First-principles data

Q: What does r2SCAN0 give for half-Heusler TiPtSn?
A: The energy of formation is -1.06 eV/atom.

Q: What does r2SCAN + SOC give for HfZrCoCu in Amm2?
A: The orbital moments (spins along a, Co) is 0.045 μB.